{"formula": "GaAs", "sg": "No. 216", "case": "Al substituting for Ga at the Ga core of a 90° Shockley partial, Burgers vector 1/6⟨112⟩, line along ⟨110⟩, glide plane (111), core structure: glide set, with the double-period reconstruction, one defect per 16.0 Å of line", "xc": "DFT-r2SCAN", "remark": "this method missed its lab check in Si", "binding energy to the dislocation (positive if they attract, Fermi level 0.21 eV above the valence band) [eV]": 0.04, "binding energy to the dislocation (positive if they attract, Fermi level 0.82 eV above the valence band) [eV]": 0.03}
{"formula": "GaP", "sg": "No. 216", "case": "Si_P at the Ga-core Lomer edge dislocation, Burgers vector 1/2⟨110⟩, line along ⟨110⟩, glide plane (001), core structure: 5/7 ring, one defect per 15.4 Å of line", "xc": "HSE06 on r²SCAN geometries", "remark": "the same calculation in r2SCAN missed its lab check in Si; includes the potential of a charged line, which depends on the cell; the crystal between the cell's cores is strongly sheared", "binding energy to the dislocation (positive if they attract, charge -1) [eV]": 0.55}
{"formula": "InP", "sg": "No. 216", "case": "V_P at the P core of the Lomer edge dislocation, Burgers vector 1/2⟨110⟩, line along ⟨110⟩, glide plane (001), core structure: 5/7 ring, one defect per 16.7 Å of line", "xc": "HSE06 on r²SCAN geometries", "remark": "the same calculation in r2SCAN missed its lab check in Si; includes the potential of a charged line, which depends on the cell; the crystal between the cell's cores is strongly sheared", "binding energy to the dislocation (positive if they attract, Fermi level 0.44 eV above the valence band) [eV]": 1.24, "binding energy to the dislocation (positive if they attract, Fermi level 0.91 eV above the valence band) [eV]": 1.24}
{"formula": "SiC", "sg": "P63mc", "case": "Ge on Si's site at the Si core of the basal 90° Shockley partial, 4H polytype, Burgers vector 1/3⟨1-100⟩, line along ⟨11-20⟩, glide plane (0001), core structure: glide set, with the double-period reconstruction, one defect per 12.3 Å of line", "xc": "DFT-r2SCAN", "remark": "this method missed its lab check in Si", "binding energy to the dislocation (positive if they attract, Fermi level 0.48 eV above the valence band) [eV]": 0.28, "binding energy to the dislocation (positive if they attract, Fermi level 2.4 eV above the valence band) [eV]": 0.28}
{"formula": "Ta", "sg": "Im-3m", "case": "Rh on Ta's site at the 1/2⟨111⟩ 71° mixed dislocation, Burgers vector 1/2⟨111⟩, line along ⟨111⟩, glide plane (110), one defect per 8.5 Å of line", "xc": "DFT-PBEsol", "remark": "the same calculation in r2SCAN missed its lab check", "binding energy to the dislocation (positive if they attract) [eV]": 0.37}
{"formula": "GaN", "sg": "No. 186", "case": "Mg_Ga at an a-type edge threading dislocation, Burgers vector 1/3⟨11-20⟩, line along [0001], glide plane (1-100), core structure: 8 ring, one defect per 10.4 Å of line", "xc": "DFT-r2SCAN", "remark": "this method missed its lab check in Si; the clean core has a lower form, which was corrected for", "binding energy to the dislocation (positive if they attract, charge -1) [eV]": 1.09, "binding energy to the dislocation (positive if they attract, charge 0) [eV]": 1.60}
{"formula": "Ag", "sg": "No. 225", "case": "P_Ag at the 1/2⟨110⟩ edge dislocation, b = 1/2⟨110⟩, line direction ⟨112⟩, slip plane (111), defect spacing of 9.9 Å along the line", "xc": "DFT-PBEsol", "remark": "the same calculation in r2SCAN missed its lab check", "binding energy to the dislocation (positive if they attract) [eV]": 0.25}
{"formula": "Si", "sg": "No. 227", "case": "Nb dopant on the Si lattice site at the Shockley partial with 90° between its line and Burgers vector, Burgers vector 1/6⟨112⟩, line along ⟨110⟩, glide plane (111), core structure: glide set, with the double-period reconstruction, one defect per 15.4 Å of line", "xc": "HSE06 on r²SCAN geometries", "remark": "the same calculation in r2SCAN missed its lab check", "binding energy to the dislocation (positive if they attract, Fermi level 0.09 eV above the valence band) [eV]": 1.31, "binding energy to the dislocation (positive if they attract, Fermi level 0.97 eV above the valence band) [eV]": 1.33}